Simulation summary

Calculations on a rutile cell of 16 TiO2 formula units with 2 Ti replaced with Al and 1 O atom removed (lowest arrangement found, (110) film clamped to the lattice of MoO2, space group P1, the ideal rutile cell's axes a ≤ b, single domain at 0 K and fixed strain) with LDA (remark: the same calculation in r2SCAN+rVV10 missed its lab check; the rutile cell can't hold a distortion that may lower it; functionals disagree on whether it's polar; for one orientation of the dopants; the cell is polar, so this may be a frozen ferroelectric's response; undoped rutile TiO2 comes out much too soft) yield a ⟨εs⟩ of 183, a zero-frequency dielectric constant for E ⊥ film plane of 44.8, a static εr (E ∥ a) of 131, a static εr along b of 127 and a total (ionic + electronic) dielectric constant in the c direction of 291.
Calculations on the perovskite modification of SrSnO3 ((001) film at 0% biaxial strain, space group Pnma, pseudocubic axes a ≤ b, single domain at 0 K and fixed strain) with PBEsol (remark: not checked against measurements) yield a ⟨εs⟩ of 17.2, a zero-frequency dielectric constant for E ⊥ film plane of 16.7, a static εr (E ∥ a) of 16.6, a static εr along b of 18.2 and a total (ionic + electronic) dielectric constant in the c direction of 16.7.
Calculations on vacancy-compensated La-doped Hf0.5Zr0.5O2 (monoclinic, P21/c) with 6.25% La on cation sites and 1.56% vacancies on O sites (clamped to the polar phase's (111) plane at +2% biaxial strain, in its own lowest orientation, one quasi-random Hf15Zr15La2O63 cell) with r2SCAN (remark: not checked against measurements) yield a ⟨ε^S⟩, static relative permittivity of 20.9, a static ε^S33 in the film frame, long axis at ~55° and twofold axis at ~55° to the film normal, normal within the obtuse monoclinic angle of 21.4, an ε∞ (mean) of 4.81, a minimum principal static dielectric constant (clamped, constant strain) of 17.7, an intermediate principal static κ at fixed strain of 21.7 and a maximum principal value of the clamped static dielectric tensor (constant strain) of 23.2.
With r2SCAN, we obtain for polar orthorhombic (Pca21) Hf0.5Zr0.5O2 with Al on 6.25% of the cation sites and compensating vacancies on 1.56% of the O sites ((111) film at +1% biaxial strain, one quasi-random Hf15Zr15Al2O63 cell) (remark: not checked against measurements) a ⟨ε^S⟩, static relative permittivity of 26.8, an out-of-plane static dielectric constant at fixed strain of 27.9, an ε∞ (mean) of 4.75, a static relative permittivity εr along the long axis a at constant strain of 20.9, an ε22(0), electronic plus ionic, at fixed strain of 28.8 and a static dielectric constant along the polar c axis at fixed strain of 30.7.
Calculations on W-doped m-HfO2 (space group P21/c), 6.25% W and 3.12% charge-compensating vacancies on the cation sites (stress-free, one quasi-random Hf29W2O64 cell) with LDA yield a ⟨ε^S⟩, static relative permittivity of 18.2, a minimum principal static dielectric constant (clamped, constant strain) of 15.4, an intermediate principal static κ at fixed strain of 19.1 and a maximum principal value of the clamped static dielectric tensor (constant strain) of 20.1.
Calculations on polar orthorhombic (Pca21) Hf0.5Zr0.5O2 with Ca on 6.25% of the cation sites and Nb on 12.5% of the cation sites (stress-free, one quasi-random Hf13Zr13Nb4Ca2O64 cell) with LDA yield a ⟨ε^S⟩, static relative permittivity of 24.8, a static relative permittivity εr along the long axis a at constant strain of 21.9, an ε22(0), electronic plus ionic, at fixed strain of 27.5 and a static dielectric constant along the polar c axis at fixed strain of 25.2.
With LDA, we obtain for the 8-formula-unit perovskite SrTiO3 cell containing 1 Mg and 2 Ta in place of Ti atoms (lowest arrangement found, stress-free, space group P4, pseudocubic axes a ≤ b ≤ c, single domain at 0 K and fixed strain) (remark: the same calculation in r2SCAN+rVV10 missed its lab check; the cell is polar, so this may be a frozen ferroelectric's response; omits the quantum motion that keeps real SrTiO3 non-polar) a ⟨εs⟩ of 203, a static εr (E ∥ a) of 277, a static εr along b of 277 and a total (ionic + electronic) dielectric constant in the c direction of 53.7.
Calculations on polar orthorhombic (Pca21) ZrO2 with Ce on 6.25% of the cation sites ((001) film at 0% biaxial strain, one quasi-random Zr30Ce2O64 cell) with r2SCAN+rVV10 (remark: not checked against measurements) yield a ⟨ε^S⟩, static relative permittivity of 26.3, an out-of-plane static dielectric constant at fixed strain of 28.8, an ε∞ (mean) of 5.19, a static relative permittivity εr along the long axis a at constant strain of 22.3, an ε22(0), electronic plus ionic, at fixed strain of 27.9 and a static dielectric constant along the polar c axis at fixed strain of 28.8.
With PBEsol, we obtain for vacancy-compensated Sc-doped ZrO2 (monoclinic, P21/c) with 6.25% Sc on cation sites and 1.56% vacancies on O sites (clamped to the polar phase's (001) plane at 0% biaxial strain, in its own lowest orientation, one quasi-random Zr30Sc2O63 cell) (remark: not checked against measurements) a ⟨ε^S⟩, static relative permittivity of 20.2, a static κ normal to the film at fixed strain, long axis out-of-plane, 2-fold axis in-plane of 17.1, an ε∞ (mean) of 5.27, a minimum principal static dielectric constant (clamped, constant strain) of 16.8, an intermediate principal static κ at fixed strain of 21.6 and a maximum principal value of the clamped static dielectric tensor (constant strain) of 22.2.
With r2SCAN+rVV10, we obtain for P21/c HfO2 co-doped with 6.25% Y on the cation sublattice and 3.12% F on the anion sublattice (stress-free, one quasi-random Hf30Y2O62F2 cell) a ⟨ε^S⟩, static relative permittivity of 17.0, a minimum principal static dielectric constant (clamped, constant strain) of 14.1, an intermediate principal static κ at fixed strain of 17.8 and a maximum principal value of the clamped static dielectric tensor (constant strain) of 19.0.
With LDA, we obtain for tetragonal (P42/nmc) ZrO2 with Pb on 3.12% of the cation sites and compensating vacancies on 1.56% of the O sites (stress-free, one quasi-random Zr31PbO63 cell) (remark: the same calculation in r2SCAN+rVV10 missed its lab check; functionals disagree widely) a ⟨ε^S⟩, static relative permittivity of 41.7, a minimum principal static dielectric constant (clamped, constant strain) of 21.5, an intermediate principal static κ at fixed strain of 50.9 and a maximum principal value of the clamped static dielectric tensor (constant strain) of 52.6.
With HSE06, we obtain for tetragonal (P42/nmc) Hf0.5Zr0.5O2 with S on 3.12% of the anion sites (stress-free, one quasi-random Hf16Zr16O62S2 cell) (remark: the same calculation in r2SCAN+rVV10 missed its lab check; the tetragonal cell is distorted, and is tetragonal only on average; the cell is held, and may deform if free; functionals disagree widely) a ⟨ε^S⟩, static relative permittivity of 29.8, a minimum principal static dielectric constant (clamped, constant strain) of 19.3, an intermediate principal static κ at fixed strain of 33.8 and a maximum principal value of the clamped static dielectric tensor (constant strain) of 36.3.
With r2SCAN+rVV10, we obtain for vacancy-compensated Al-doped Hf0.5Zr0.5O2 (monoclinic, P21/c) with 12.5% Al on cation sites and 3.12% vacancies on O sites (clamped to the polar phase's (111) plane at +2% biaxial strain, in its own lowest orientation, one quasi-random Hf14Zr14Al4O62 cell) (remark: not checked against measurements; linear only in small fields) a ⟨ε^S⟩, static relative permittivity of 22.3, a static ε^S33 in the film frame, long axis at ~55° and twofold axis at ~55° to the film normal, normal within the obtuse monoclinic angle of 23.2, a minimum principal static dielectric constant (clamped, constant strain) of 16.2, an intermediate principal static κ at fixed strain of 20.0 and a maximum principal value of the clamped static dielectric tensor (constant strain) of 30.8.
Calculations on Ti-doped tetragonal HfO2 (P42/nmc) with 6.25% of the cation sites substituted (clamped to the polar phase's (001) plane at -2% biaxial strain, in its own lowest orientation, one quasi-random Hf30Ti2O64 cell) with LDA (remark: the same calculation in r2SCAN+rVV10 missed its lab check; the tetragonal cell is distorted, and is tetragonal only on average) yield a ⟨ε^S⟩, static relative permittivity of 30.9, a mechanically clamped static dielectric constant in the film's thickness direction, with the fourfold axis in that direction of 19.6, a minimum principal static dielectric constant (clamped, constant strain) of 19.4, an intermediate principal static κ at fixed strain of 31.3 and a maximum principal value of the clamped static dielectric tensor (constant strain) of 41.9.
Calculations on rutile TiO2 with 1 Ti replaced by Sc and 1 by V in a supercell of 8 formula units (lowest arrangement found, stress-free, space group P1, the ideal rutile cell's axes a ≤ b, single domain at 0 K and fixed strain) with PBEsol (remark: the same calculation in r2SCAN+rVV10 missed its lab check; the cell is polar, so this may be a frozen ferroelectric's response; undoped rutile TiO2 comes out much too soft) yield a ⟨εs⟩ of 66.4, a static εr (E ∥ a) of 57.6, a static εr along b of 61.2 and a total (ionic + electronic) dielectric constant in the c direction of 80.4.
With r2SCAN, we obtain for monoclinic (P21/c) Hf0.5Zr0.5O2 with Ti on 6.25% of the cation sites (clamped to the polar phase's (001) plane at +3% biaxial strain, in its own lowest orientation, one quasi-random Hf15Zr15Ti2O64 cell) (remark: not checked against measurements) a ⟨ε^S⟩, static relative permittivity of 20.8, an out-of-plane static dielectric constant at constant strain, long and twofold axes lying in the film plane of 23.5, an ε∞ (mean) of 4.79, a minimum principal static dielectric constant (clamped, constant strain) of 16.9, an intermediate principal static κ at fixed strain of 21.7 and a maximum principal value of the clamped static dielectric tensor (constant strain) of 23.8.
With LDA, we obtain for polar orthorhombic (Pca21) HfO2 with Er on 6.25% of the cation sites and compensating vacancies on 1.56% of the O sites ((111) film at 0% biaxial strain, one quasi-random Hf30Er2O63 cell) (remark: not checked against measurements) a ⟨ε^S⟩, static relative permittivity of 21.1, an out-of-plane static dielectric constant at fixed strain of 21.0, an ε∞ (mean) of 5.09, a static relative permittivity εr along the long axis a at constant strain of 18.8, an ε22(0), electronic plus ionic, at fixed strain of 22.9 and a static dielectric constant along the polar c axis at fixed strain of 21.7.
Calculations on tetragonal (P42/nmc) HfO2 with La on 6.25% of the cation sites and compensating vacancies on 1.56% of the O sites (clamped to the polar phase's (001) plane at -3% biaxial strain, in its own lowest orientation, one quasi-random Hf30La2O63 cell) with r2SCAN+rVV10 (remark: this method missed its lab check; the tetragonal cell is distorted, and is tetragonal only on average) yield a ⟨ε^S⟩, static relative permittivity of 29.9, a static ε^S33 in the film frame, with the fourfold axis in the film plane of 35.8, a minimum principal static dielectric constant (clamped, constant strain) of 23.8, an intermediate principal static κ at fixed strain of 28.1 and a maximum principal value of the clamped static dielectric tensor (constant strain) of 37.9.
With r2SCAN, we obtain for Ge-doped tetragonal ZrO2 (P42/nmc) with 6.25% of the cation sites substituted (stress-free, one quasi-random Zr30Ge2O64 cell) (remark: the same calculation in r2SCAN+rVV10 missed its lab check) a ⟨ε^S⟩, static relative permittivity of 44.5, a minimum principal static dielectric constant (clamped, constant strain) of 19.0, an intermediate principal static κ at fixed strain of 55.1 and a maximum principal value of the clamped static dielectric tensor (constant strain) of 59.3.
Calculations on anatase TiO2 with 1 B for Ti and 1 Ta for Ti in 8 formula units (lowest arrangement found, stress-free, space group P1, the ideal anatase cell's axes a ≤ b, single domain at 0 K and fixed strain) with PBEsol (remark: the same calculation in r2SCAN+rVV10 missed its lab check; the cell is polar, so this may be a frozen ferroelectric's response) yield a ⟨εs⟩ of 39.8, a static εr (E ∥ a) of 46.9, a static εr along b of 48.7 and a total (ionic + electronic) dielectric constant in the c direction of 23.8.
With LDA, we obtain for Ce-substituted Pca2₁ Hf0.5Zr0.5O2, 6.25% of cation sites ((001) film at 0% biaxial strain, one quasi-random Hf15Zr15Ce2O64 cell) (remark: not checked against measurements) a ⟨ε^S⟩, static relative permittivity of 24.1, an out-of-plane static dielectric constant at fixed strain of 24.9, an ε∞ (mean) of 5.50, a static relative permittivity εr along the long axis a at constant strain of 21.1, an ε22(0), electronic plus ionic, at fixed strain of 26.1 and a static dielectric constant along the polar c axis at fixed strain of 24.9.
With PBEsol, we obtain for Ce-doped tetragonal Hf0.5Zr0.5O2 (P42/nmc) with 12.5% of the cation sites substituted (clamped to the polar phase's (111) plane at 0% biaxial strain, in its own lowest orientation, one quasi-random Hf14Zr14Ce4O64 cell) (remark: the same calculation in r2SCAN+rVV10 missed its lab check; the tetragonal cell is distorted, and is tetragonal only on average) a ⟨ε^S⟩, static relative permittivity of 40.6, an out-of-plane static dielectric constant (constant strain, fourfold axis ~55° from the surface normal) of 38.7, a minimum principal static dielectric constant (clamped, constant strain) of 24.1, an intermediate principal static κ at fixed strain of 47.0 and a maximum principal value of the clamped static dielectric tensor (constant strain) of 50.8.
With r2SCAN, we obtain for N-doped m-HfO2 (P21/c), 6.25% of anion sites substituted, with 3.12% compensating O vacancies (stress-free, Hf32O58N4 cell) a ⟨ε^S⟩, static relative permittivity of 17.6, a minimum principal static dielectric constant (clamped, constant strain) of 15.4, an intermediate principal static κ at fixed strain of 18.4 and a maximum principal value of the clamped static dielectric tensor (constant strain) of 19.0.
With r2SCAN+rVV10, we obtain for monoclinic P21/c ZrO2 (clamped to the polar phase's (111) plane at -1% biaxial strain, in its own lowest orientation) (remark: not checked against measurements; the monoclinic phase is strongly distorted) a ⟨ε^S⟩, static relative permittivity of 23.9, an εzz(0) at fixed strain, z along the film normal, long axis ≈55° and twofold axis ≈55° from z, z within its acute angle of 22.0, an ε∞ (mean) of 4.87, a minimum principal static dielectric constant (clamped, constant strain) of 16.8, an intermediate principal static κ at fixed strain of 23.3 and a maximum principal value of the clamped static dielectric tensor (constant strain) of 31.6.